DFT results

Crystal & System & Theory & Remark & Result \\
\hline
OH-terminated bixbyite In$_{2}$O$_{3}$(111) with a bridging OH density of 3.4 nm⁻² & Hf atom (in C12H33HfN4; bonded to 4 N, and to O of the surface) of reacted Hf(NEtMe)4 (turned into C12H33HfN4 (with H from the slab, on O)), coverage 0.56 per nm² & PBEsol ΔSCF on r2SCAN+rVV10 geometries & not checked against measurements; other products may be lower; less sure for a transition metal in a compound & Hf 4f7/2 BE shift (ref. Hf bound to 4 N in gaseous TEMAH) 0.17 eV \\
am-HfO$_{2}$ with a surface F concentration of 6.7 at./nm² & surface Hf atom (bonded to 3 F and 3 O, and to Cl of the adsorbate; 2.6 Å below the adsorbate-free surface's top heavy atom) beside intact adsorbed TiCl4, coverage 0.84 per nm² & r2SCAN ΔSCF on r2SCAN+rVV10 geometries & its lab check passed, but had no case like this; one small patch, and a learned potential made the glass; the surface is metastable, as it has a lower form; a bond of the surface opens; less sure for a transition metal in a compound & Hf 4f7/2 binding energy shift relative to the substrate peak 0.36 eV; initial-state contribution to the substrate-referenced hafnium 4f7/2 binding-energy shift 0.10 eV; Hf 4f7/2 core-level shift from the substrate line (final-state part only) 0.26 eV \\
(OH + H)/Ge(100)-(2×1) (one pair per dimer, all OH on one side of the row) & Hf atom (in C8H25HfN4; bonded to 4 N, and to 2 O of the surface) of reacted Hf(NMe2)4 (turned into C8H26HfN4O (with H2O from the slab, on Ge and O)), coverage 0.78 per nm² & r2SCAN ΔSCF on r2SCAN+rVV10 geometries & not checked against measurements; other products may be lower; less sure for a transition metal in a compound & ΔE$_{b}$(Hf 4f7/2) with respect to Hf with 4 N nearest neighbors in gaseous Hf[N(CH3)2]4 -0.22 eV; initial-state contribution to the Hf 4f7/2 core-level shift relative to Hf bonded to 4 N in gaseous Hf(NMe2)4 0.99 eV; screening contribution to the Hf 4f7/2 binding-energy shift relative to gas-phase tetrakis(dimethylamido)hafnium (Hf bonded to 4 N) -1.21 eV \\
hydroxylated ($\bar{1}$11) surface of monoclinic ZrO$_{2}$ with 4.5 bridging OH groups per nm² & Hf atom (in Cl2Hf; bonded to 2 Cl, and to 4 O of the surface) of the adsorbed product of the step O-H* + O-HfCl3* → (O)2HfCl2* + HCl (earlier: HfCl4 binds at O-H and loses Cl as HCl), coverage 0.75 per nm² & HSE06 ΔSCF on r2SCAN+rVV10 geometries & not checked against measurements; the product may have lower forms; less sure for a transition metal in a compound & Hf 4f7/2 BE shift from Hf with 4 bonded Cl neighbors in HfCl$_{4}$ vapor -3.84 eV \\
(2×2)-O_hcp/Ru(0001) at θ_O = 0.25 & Hf atom (bonded to 4 O, and to O of the surface) of intact adsorbed Hf(OtBu)4, coverage 0.57 per nm² & RPBE ΔSCF on r2SCAN+rVV10 geometries & not checked against measurements; a bond of the surface opens; less sure for a transition metal in a compound & core-level Hf 4f7/2 binding-energy shift (relative to Hf bonded to 4 O in gaseous Hf(OtBu)4, after adding the adsorbate-free surface's work function) -0.12 eV \\
OH-terminated α-cristobalite SiO$_{2}$(101) bearing 4.9 single Si–OH groups per square nanometer & Hf atom (in C6H17HfN2S; bonded to 2 N and S, and to 2 O of the surface) of the adsorbed product of the step O-Hf(NEtMe)3* + H2S → O-Hf(NEtMe)2(SH)* + HNEtMe (earlier: Hf(NEtMe)4 binds at O-H and loses NEtMe as HNEtMe), coverage 0.61 per nm² & r2SCAN ΔSCF on r2SCAN+rVV10 geometries & not checked against measurements; the product may have lower forms; less sure for a transition metal in a compound & Hf 4f7/2 BE shift (ref. Hf bound to 4 N in gaseous TEMAH) 0.90 eV; initial-state Hf 4f7/2 binding-energy shift with respect to Hf bonded to 4 N in the gas-phase Hf(NEtMe)4 molecule 1.32 eV; final-state effect on the Hf 4f7/2 core-level binding-energy shift relative to Hf bonded to 4 N in gas-phase tetrakis(ethylmethylamido)hafnium (TEMAH) -0.42 eV \\
clean (101)-oriented anatase-type TiO$_{2}$ surface & Hf atom (in C4H12HfN2; bonded to 2 N, and to 4 O of the surface) of the adsorbed product of the step Hf(NMe2)3* → Hf(NMe2)2* + NMe2* (earlier: Hf(NMe2)4 dissociates at its bond to NMe2), coverage 0.86 per nm² & PBEsol ΔSCF on r2SCAN+rVV10 geometries & not checked against measurements; the product may have lower forms; less sure for a transition metal in a compound & ΔE$_{b}$(Hf 4f7/2) with respect to Hf with 4 N nearest neighbors in gaseous Hf[N(CH3)2]4 1.34 eV \\